Relaxed structures from a DFT study of CCHCC adsorbed on Al/Ir-terminated IrAl(110) precovered with 15.6 Al per nm²

They can include metastable forms and reference structures, such as a clean host or a free molecule. Learned potentials proposed many of the starting structures, and made any amorphous part.

A slab (Al48C4HIr32), relaxed in rev-vdW-DF2 with the first 32 atoms held:
85
Lattice="10.4141 0 0 -3.4714 9.8185 0 0 0 25" pbc="T T F"
Ir 0.868 1.227 6
Al 3.471 1.227 6
Ir 6.075 1.227 6
Al 8.678 1.227 6
Al 0 3.682 6
Ir 2.603 3.682 6
Al 5.207 3.682 6
Ir 7.81 3.682 6
Ir -0.868 6.136 6
Al 1.736 6.136 6
Ir 4.339 6.136 6
Al 6.943 6.136 6
Al -1.736 8.591 6
Ir 0.868 8.591 6
Al 3.471 8.591 6
Ir 6.075 8.591 6
Al 0 0 8.126
Ir 2.603 0 8.126
Al 5.207 0 8.126
Ir 7.81 0 8.126
Ir -0.868 2.455 8.126
Al 1.736 2.455 8.126
Ir 4.339 2.455 8.126
Al 6.943 2.455 8.126
Al -1.736 4.909 8.126
Ir 0.868 4.909 8.126
Al 3.471 4.909 8.126
Ir 6.075 4.909 8.126
Ir -2.603 7.364 8.126
Al 0 7.364 8.126
Ir 2.603 7.364 8.126
Al 5.207 7.364 8.126
Ir 0.865 1.218 10.243
Ir 2.599 3.659 10.22
Ir -0.871 6.129 10.249
Ir 4.359 6.149 10.22
Ir 0.874 8.597 10.249
Ir 6.082 8.597 10.243
Al 3.47 1.225 10.277
Ir 6.061 1.242 10.268
Al 8.665 1.237 10.283
Al -0.022 3.675 10.266
Al 5.201 3.686 10.285
Ir 7.792 3.69 10.268
Al 1.721 6.147 10.25
Al 6.944 6.139 10.277
Al -1.733 8.589 10.265
Al 3.47 8.614 10.266
Al 3.377 4.976 12.187
Al 10.391 0.016 12.341
Al 1.691 2.45 12.318
Al -0.009 7.37 12.337
Al 5.197 7.407 12.318
Al 5.182 0.049 12.376
Al 6.887 2.494 12.398
Ir 0.86 4.902 12.436
Al 8.624 4.916 12.376
Ir 2.607 7.373 12.436
Ir 7.802 0.009 12.458
Ir 4.305 2.52 12.538
Ir 9.534 2.459 12.458
Ir 6.002 4.919 12.538
Ir -2.582 7.339 12.459
Ir -0.838 9.806 12.459
Al 4.445 4.221 14.407
Al 1.341 6.415 14.514
Al 2.794 1.46 14.594
Al 6.497 6.697 14.594
Al -2.3 8.99 14.626
Al 7.984 1.718 14.667
Al 1.705 3.829 14.7
Al -0.79 4.014 14.693
Al 3.901 6.935 14.701
Al 2.895 9.226 14.694
Al 0.15 1.608 14.811
Al 5.477 9.141 14.811
Al -1.345 6.565 14.859
Al 0.305 8.898 14.859
Al 5.299 1.735 15.086
Al 7.073 4.244 15.087
C 2.905 5.31 15.444
C 5.402 3.544 16.084
C 4.471 4.203 16.737
C 3.382 4.973 16.849
H 2.908 5.311 17.771

A slab (Al48C4HIr32), relaxed in rev-vdW-DF2 with the first 32 atoms held:
85
Lattice="10.4141 0 0 -3.4714 9.8185 0 0 0 25" pbc="T T F"
Ir 0.868 1.227 6
Al 3.471 1.227 6
Ir 6.075 1.227 6
Al 8.678 1.227 6
Al 0 3.682 6
Ir 2.603 3.682 6
Al 5.207 3.682 6
Ir 7.81 3.682 6
Ir -0.868 6.136 6
Al 1.736 6.136 6
Ir 4.339 6.136 6
Al 6.943 6.136 6
Al -1.736 8.591 6
Ir 0.868 8.591 6
Al 3.471 8.591 6
Ir 6.075 8.591 6
Al 0 0 8.126
Ir 2.603 0 8.126
Al 5.207 0 8.126
Ir 7.81 0 8.126
Ir -0.868 2.455 8.126
Al 1.736 2.455 8.126
Ir 4.339 2.455 8.126
Al 6.943 2.455 8.126
Al -1.736 4.909 8.126
Ir 0.868 4.909 8.126
Al 3.471 4.909 8.126
Ir 6.075 4.909 8.126
Ir -2.603 7.364 8.126
Al 0 7.364 8.126
Ir 2.603 7.364 8.126
Al 5.207 7.364 8.126
Ir 6.07 1.205 10.22
Ir 2.6 3.674 10.249
Ir 7.83 3.694 10.22
Ir -0.861 6.142 10.244
Ir 4.346 6.142 10.249
Ir 0.865 8.582 10.243
Ir 0.849 1.235 10.268
Al 3.449 1.221 10.266
Al 8.673 1.231 10.285
Al 0.001 3.684 10.277
Al 5.192 3.692 10.25
Al 1.738 6.135 10.265
Al 6.941 6.16 10.266
Al -1.749 8.601 10.283
Al 3.47 8.589 10.277
Ir 6.061 8.606 10.268
Al 6.849 2.521 12.187
Al 3.462 4.916 12.336
Al -1.746 4.953 12.319
Al -0.023 7.38 12.341
Al 1.691 9.814 12.318
Al 10.358 0.039 12.398
Ir 4.332 2.448 12.435
Al 1.682 2.462 12.376
Ir 6.079 4.919 12.436
Al 5.182 7.412 12.376
Ir 2.592 0.005 12.458
Ir 7.776 0.065 12.538
Ir 9.474 2.465 12.537
Ir 0.89 4.885 12.459
Ir 2.634 7.351 12.459
Ir 7.802 7.373 12.458
Al 7.916 1.766 14.406
Al 4.813 3.96 14.514
Al -0.446 4.244 14.595
Al 1.17 6.536 14.627
Al 2.793 8.824 14.594
Al 5.176 1.374 14.699
Al 2.681 1.56 14.694
Al 7.372 4.48 14.7
Al 6.365 6.77 14.694
Al -2.431 9.083 14.668
Al -1.467 6.687 14.811
Al 0.149 8.973 14.81
Al 2.126 4.111 14.857
Al 3.775 6.444 14.858
Al 0.13 1.79 15.085
Al 5.298 9.099 15.084
C 6.377 2.854 15.443
C 8.874 1.089 16.083
C 7.942 1.746 16.736
C 6.852 2.515 16.847
H 6.373 2.847 17.769

A slab (Al48C4HIr32), relaxed in rev-vdW-DF2 with the first 32 atoms held:
85
Lattice="10.4141 0 0 -3.4714 9.8185 0 0 0 25" pbc="T T F"
Ir 0.868 1.227 6
Al 3.471 1.227 6
Ir 6.075 1.227 6
Al 8.678 1.227 6
Al 0 3.682 6
Ir 2.603 3.682 6
Al 5.207 3.682 6
Ir 7.81 3.682 6
Ir -0.868 6.136 6
Al 1.736 6.136 6
Ir 4.339 6.136 6
Al 6.943 6.136 6
Al -1.736 8.591 6
Ir 0.868 8.591 6
Al 3.471 8.591 6
Ir 6.075 8.591 6
Al 0 0 8.126
Ir 2.603 0 8.126
Al 5.207 0 8.126
Ir 7.81 0 8.126
Ir -0.868 2.455 8.126
Al 1.736 2.455 8.126
Ir 4.339 2.455 8.126
Al 6.943 2.455 8.126
Al -1.736 4.909 8.126
Ir 0.868 4.909 8.126
Al 3.471 4.909 8.126
Ir 6.075 4.909 8.126
Ir -2.603 7.364 8.126
Al 0 7.364 8.126
Ir 2.603 7.364 8.126
Al 5.207 7.364 8.126
Ir 0.87 1.233 10.235
Al 3.478 1.248 10.248
Ir 6.091 1.231 10.236
Ir 2.603 3.688 10.249
Ir -0.89 6.135 10.228
Ir 0.883 8.594 10.24
Al 8.682 1.231 10.261
Al -0.013 3.682 10.265
Al 5.202 3.693 10.282
Ir 7.801 3.681 10.251
Al 1.721 6.142 10.277
Ir 4.317 6.148 10.269
Al 6.922 6.136 10.279
Al -1.754 8.593 10.264
Al 3.466 8.589 10.289
Ir 6.071 8.577 10.253
Al 0.015 0.03 12.316
Al 5.235 0.044 12.308
Al 1.705 2.5 12.349
Al 8.631 4.935 12.34
Al -0.089 7.4 12.252
Ir 2.626 0.029 12.402
Al 6.926 2.468 12.353
Ir 0.819 4.926 12.432
Al 3.412 4.932 12.355
Al 5.135 7.354 12.385
Ir -0.86 2.447 12.46
Ir 4.348 2.463 12.45
Ir 6.066 4.92 12.485
Ir 7.769 7.38 12.51
Ir 4.393 9.791 12.454
Ir 2.514 7.352 12.606
Al -2.007 8.947 14.511
Al 2.888 1.707 14.637
Al -0.692 3.974 14.596
Al 4.535 4.036 14.616
Al 0.91 6.454 14.559
Al 3.142 9.12 14.573
Al 0.528 9.246 14.58
Al 8.11 1.623 14.665
Al 0.299 1.612 14.845
Al 5.464 1.654 14.823
Al 7.084 4.05 14.849
Al -1.853 6.327 14.827
Al 6.053 6.446 14.8
Al 5.8 9.093 14.789
Al 1.863 4.114 14.867
Al 3.474 6.386 14.961
C -0.52 7.731 15.47
C 2.612 7.808 16.047
C 1.5 7.905 16.721
C 0.154 7.895 16.816
H -0.403 8.006 17.749

A slab (Al48C4HIr32), relaxed in rev-vdW-DF2 with the first 32 atoms held:
85
Lattice="10.4141 0 0 -3.4714 9.8185 0 0 0 25" pbc="T T F"
Ir 0.868 1.227 6
Al 3.471 1.227 6
Ir 6.075 1.227 6
Al 8.678 1.227 6
Al 0 3.682 6
Ir 2.603 3.682 6
Al 5.207 3.682 6
Ir 7.81 3.682 6
Ir -0.868 6.136 6
Al 1.736 6.136 6
Ir 4.339 6.136 6
Al 6.943 6.136 6
Al -1.736 8.591 6
Ir 0.868 8.591 6
Al 3.471 8.591 6
Ir 6.075 8.591 6
Al 0 0 8.126
Ir 2.603 0 8.126
Al 5.207 0 8.126
Ir 7.81 0 8.126
Ir -0.868 2.455 8.126
Al 1.736 2.455 8.126
Ir 4.339 2.455 8.126
Al 6.943 2.455 8.126
Al -1.736 4.909 8.126
Ir 0.868 4.909 8.126
Al 3.471 4.909 8.126
Ir 6.075 4.909 8.126
Ir -2.603 7.364 8.126
Al 0 7.364 8.126
Ir 2.603 7.364 8.126
Al 5.207 7.364 8.126
Ir 6.076 1.212 10.236
Ir 2.596 3.681 10.249
Al 5.189 3.67 10.248
Ir 7.812 3.667 10.239
Ir 4.333 6.133 10.234
Ir -0.875 6.159 10.228
Ir 0.849 1.245 10.269
Al 3.458 1.229 10.283
Al 8.678 1.234 10.29
Al -0.012 3.694 10.278
Al 1.73 6.15 10.266
Al 6.933 6.154 10.264
Al -1.743 8.611 10.279
Ir 0.865 8.601 10.25
Al 3.468 8.588 10.261
Ir 6.086 8.601 10.253
Al 6.907 2.415 12.308
Al 3.415 4.925 12.349
Al 8.612 4.982 12.252
Al 5.182 7.342 12.316
Al -0.042 7.402 12.34
Al 5.187 0.012 12.353
Al -0.017 0.073 12.386
Ir 4.333 2.446 12.45
Al 1.691 2.505 12.355
Ir 6.052 4.881 12.4
Ir 0.833 4.951 12.433
Ir 2.589 0.006 12.485
Ir 2.611 7.361 12.46
Ir 7.781 7.399 12.51
Ir 4.382 9.779 12.454
Ir -0.89 2.544 12.607
Al 6.514 6.277 14.51
Al 8.065 1.364 14.572
Al 2.908 1.745 14.615
Al 7.072 3.786 14.579
Al 4.553 4.073 14.637
Al -0.58 4.356 14.56
Al 1.226 6.694 14.598
Al 2.906 8.997 14.665
Al 5.463 1.663 14.825
Al 3.783 6.545 14.843
Al -1.378 7.004 14.828
Al 5.506 8.686 14.793
Al -2.327 9.33 14.802
Al 1.941 4.237 14.863
Al 0.275 9.156 14.852
Al 0.337 1.96 14.967
C 8.153 5.279 15.468
C 9.121 2.295 16.05
C 8.657 3.313 16.718
C 8.219 4.587 16.813
H 7.928 5.072 17.748

A slab (Al48C4HIr32), relaxed in rev-vdW-DF2 with the first 32 atoms held:
85
Lattice="10.4141 0 0 -3.4714 9.8185 0 0 0 25" pbc="T T F"
Ir 0.868 1.227 6
Al 3.471 1.227 6
Ir 6.075 1.227 6
Al 8.678 1.227 6
Al 0 3.682 6
Ir 2.603 3.682 6
Al 5.207 3.682 6
Ir 7.81 3.682 6
Ir -0.868 6.136 6
Al 1.736 6.136 6
Ir 4.339 6.136 6
Al 6.943 6.136 6
Al -1.736 8.591 6
Ir 0.868 8.591 6
Al 3.471 8.591 6
Ir 6.075 8.591 6
Al 0 0 8.126
Ir 2.603 0 8.126
Al 5.207 0 8.126
Ir 7.81 0 8.126
Ir -0.868 2.455 8.126
Al 1.736 2.455 8.126
Ir 4.339 2.455 8.126
Al 6.943 2.455 8.126
Al -1.736 4.909 8.126
Ir 0.868 4.909 8.126
Al 3.471 4.909 8.126
Ir 6.075 4.909 8.126
Ir -2.603 7.364 8.126
Al 0 7.364 8.126
Ir 2.603 7.364 8.126
Al 5.207 7.364 8.126
Ir 2.577 3.652 10.207
Ir 4.331 6.143 10.239
Ir 0.867 8.592 10.23
Al 3.472 8.626 10.248
Ir 6.09 8.628 10.22
Ir 0.859 1.229 10.256
Al 3.466 1.219 10.274
Ir 6.085 1.25 10.268
Al 8.667 1.258 10.286
Al -0.031 3.685 10.281
Al 5.193 3.707 10.295
Ir 7.786 3.705 10.272
Ir -0.888 6.128 10.264
Al 1.707 6.12 10.251
Al 6.916 6.141 10.317
Al -1.733 8.598 10.272
Al 3.351 4.776 12.242
Al 5.223 7.544 12.241
Al 1.676 2.464 12.348
Al -0.015 7.381 12.332
Al 1.71 9.808 12.329
Al 10.379 0.055 12.361
Al 6.84 2.605 12.367
Al 8.554 4.959 12.402
Ir 2.633 7.348 12.372
Ir 7.776 0.071 12.546
Ir 4.296 2.398 12.459
Ir 9.494 2.489 12.486
Ir 0.827 4.917 12.489
Ir -2.596 7.404 12.494
Ir -0.854 9.79 12.478
Ir 5.84 5.118 12.698
Al 4.044 6.234 14.211
Al 1.4 6.538 14.512
Al 3.097 8.761 14.54
Al 2.859 1.613 14.627
Al -2.171 9.113 14.618
Al 5.399 1.685 14.742
Al 7.997 1.821 14.654
Al 6.575 6.798 14.708
Al 0.188 1.756 14.816
Al 1.709 3.945 14.802
Al -0.91 4.096 14.774
Al -1.263 6.673 14.872
Al 0.434 9.042 14.921
Al 6.687 4.152 14.954
Al 5.624 9.367 14.95
C 2.788 5.442 15.531
C 4.694 7.677 15.506
Al 4.205 3.784 16.26
C 3.72 5.665 16.638
C 4.578 6.769 16.682
H 5.283 6.858 17.517
